First-principles data

A Si atom (bonded to 3 Si at 2.35 to 2.36 Å; 0.0 Å from the defect's centre; 0.7 Å into the Si from the interface) at a Si dangling bond (backed by three Si, a centre of the Pb family) (charge -1; 0.7 Å into the Si from the interface) in a stack of SiO2 on Si(111) was studied in DFT-HSE06 (remark: one small model of the interface), where its Si IAO charge (ground state) equals -0.26 e.